According to PET-OMat-S+D3(BJ) (machine-learned potential), NiNaKF4 [Fmm2] (biaxially strained by +1% in the (110) plane) has an energy relative to the unstrained structure of 0.830 meV/atom and an average in-plane stress (tensile positive) of 0.909 GPa. According to r2SCAN+rVV10, HgCdSTe [P3m1] (biaxially strained by +2% in the (0001) plane) has an energy relative to the unstrained structure of 5.286 meV/atom and an average in-plane stress (tensile positive) of 1.453 GPa. According to r2SCAN meta-GGA, SnSi5Ge6 [P3m1] (ε_biax = +3% in the (0001) plane, all other strains zero) has an energy relative to the unstrained structure of 22.67 meV/atom and an average in-plane stress (tensile positive) of 5.087 GPa. According to PET-OMat-S (machine-learned potential), NiCo2FeB2 [Fmm2] (biaxially strained by -3% in the (100) plane) has an energy relative to the unstrained structure of 20.51 meV/atom and an average in-plane stress (tensile positive) of -12.82 GPa. At the BLYP level, Zr2GeSiS2 [P-4m2] (biaxially strained by -1.6% in the (001) plane) shows an energy relative to the unstrained structure of 7.043 meV/atom and an average in-plane stress (tensile positive) of -3.713 GPa. At the r2SCAN+D3(BJ) level, WMoS2Se2 [P-6m2] (+1% uniaxial strain along [1-100]) shows an energy relative to the unstrained structure of 1.158 meV/atom and a uniaxial normal stress (compression negative) of 2.017 GPa. At the DFT (PBE) level, In3AlO6 [R3] (+1.5% shear strain between [11-20] and [0001]) shows an energy relative to the unstrained structure of 0.554 meV/atom and a shearing stress of 0.987 GPa. According to BLYP, Zn2Ti Laves phase (biaxially strained by +1.5% in the (0001) plane) has an energy relative to the unstrained structure of 3.834 meV/atom and an average in-plane stress (tensile positive) of 2.728 GPa. According to PET-OMAD-S (machine-learned potential), Zn4MgO5 [C2/m] (+2.25% uniaxial strain parallel to [001]) has an energy relative to the unstrained structure of 3.673 meV/atom and a uniaxial normal stress (compression negative) of 5.458 GPa. According to DFT (PBEsol), AlIn2As3 [P3m1] (-1.2% uniaxial strain parallel to [11-20]) has an energy relative to the unstrained structure of 1.080 meV/atom and a uniaxial normal stress (compression negative) of -1.010 GPa. According to rev-vdW-DF2, MoWSeSTe2 [P3m1] (biaxially strained by +3% in the (0001) plane) has an energy relative to the unstrained structure of 22.11 meV/atom and an average in-plane stress (tensile positive) of 5.173 GPa. According to rigid-ion Morse (force field), Cu2ZnSnO4 [P-3m1] (-1.5% biaxial strain in the (0001) plane, other dimensions held) has an energy relative to the unstrained structure of 4.543 meV/atom and an average in-plane stress (tensile positive) of -3.808 GPa. At the PET-OMat-S (machine-learned potential) level, IrRu [P-6m2] (biaxially strained by +1% in the (10-10) plane) shows an energy relative to the unstrained structure of 5.356 meV/atom and an average in-plane stress (tensile positive) of 5.920 GPa. According to PBE+D2, hcp Mg (+1.5% uniaxial strain parallel to [11-20]) (remark: doubtful) has an energy relative to the unstrained structure of -0.010 meV/atom. According to MACE-MPA-0 (machine-learned potential), Ni2FeCo [P4mm] (-2% uniaxial strain parallel to [001]) has an energy relative to the unstrained structure of 2.083 meV/atom and a uniaxial normal stress (compression negative) of -2.779 GPa. According to DFT (PBEsol), α-quartz SiO2 [P3221] (-2% uniaxial strain along [0001]) has an energy relative to the unstrained structure of 1.737 meV/atom and a uniaxial normal stress (compression negative) of -1.850 GPa. At the DFT (PBE) level, ZnCdO2 [P3m1] (biaxially strained by +0.5% in the (0001) plane) shows an energy relative to the unstrained structure of 0.257 meV/atom and an average in-plane stress (tensile positive) of 0.681 GPa. According to DFT (PBE), tetragonal SrC2 (+3% uniaxial strain parallel to [001]) has an energy relative to the unstrained structure of 7.079 meV/atom and a uniaxial normal stress (compression negative) of 4.157 GPa. According to PET-OMAD-S (machine-learned potential), calcite-type InBO3 [R-3c] (-4.5% biaxial strain in the (10-10) plane) has an energy relative to the unstrained structure of 34.64 meV/atom and an average in-plane stress (tensile positive) of -11.99 GPa. According to DFT (PBEsol), cubic CsSnBr3 [Pm-3m] (-1% biaxial strain in the (110) plane) has an energy relative to the unstrained structure of 0.977 meV/atom and an average in-plane stress (tensile positive) of -0.377 GPa. At the EAM (force field) level, CoPdNi [P3m1] (+1.5% biaxial strain in the (11-20) plane) shows an energy relative to the unstrained structure of 4.565 meV/atom and an average in-plane stress (tensile positive) of 3.840 GPa. At the MACE-MPA-0 (machine-learned potential) level, LaFe2AsN [Cmcm] (+2% biaxial strain in the (100) plane) shows an energy relative to the unstrained structure of 4.220 meV/atom and an average in-plane stress (tensile positive) of 2.200 GPa. At the MEAM (force field) level, Ni2CoMn [Pmmm] (-2% uniaxial strain parallel to [100]) shows an energy relative to the unstrained structure of 3.167 meV/atom and a uniaxial normal stress (compression negative) of -4.625 GPa. At the Stillinger-Weber (force field) level, an atomically thin sheet of MoSTe (-1% equibiaxial in-plane strain) shows an energy relative to the unstrained structure of 2.094 meV/atom and an avg. in-plane σ_2D (tension > 0) of -1.046 N/m. According to DFT (PBEsol), 4H-SiC (+1% uniaxial strain parallel to [0001]) has an energy relative to the unstrained structure of 1.622 meV/atom and a uniaxial normal stress (compression negative) of 5.264 GPa. According to DFT (PBE), K6TaNbSe16 [C2] (-1% biaxial strain in the (001) plane) has an energy relative to the unstrained structure of 0.481 meV/atom and an average in-plane stress (tensile positive) of -0.224 GPa. According to MEAM (force field), Fe [Fm-3m] (+3% biaxial strain in the (110) plane) has an energy relative to the unstrained structure of 10.23 meV/atom and an average in-plane stress (tensile positive) of 4.584 GPa. At the rigid-ion Morse (force field) level, SnGeSi2O8 [Cmm2] (ε_biax = -3% in the (001) plane, all other strains zero) shows an energy relative to the unstrained structure of 35.40 meV/atom and an average in-plane stress (tensile positive) of -21.76 GPa. At the PET-MAD-S 1.6 (machine-learned potential) level, TiZrO4 [I-4m2] (biaxially strained by +2% in the (001) plane) shows an energy relative to the unstrained structure of 8.368 meV/atom and an average in-plane stress (tensile positive) of 5.194 GPa. At the PBE+D3(BJ) level, In2PAs [R3m] (ε_biax = +2.4% in the (0001) plane, all other strains zero) shows an energy relative to the unstrained structure of 13.11 meV/atom and an average in-plane stress (tensile positive) of 3.034 GPa. At the GFN1-xTB (tight binding) level, NiCoSi4 [C2/m] (biaxially strained by -4.5% in the (010) plane) shows an energy relative to the unstrained structure of 36.26 meV/atom and an average in-plane stress (tensile positive) of -9.653 GPa. According to DFT (PBE), Na2Li3F5 [I4/mmm] (-3% biaxial strain in the (001) plane) has an energy relative to the unstrained structure of 6.917 meV/atom and an average in-plane stress (tensile positive) of -3.901 GPa.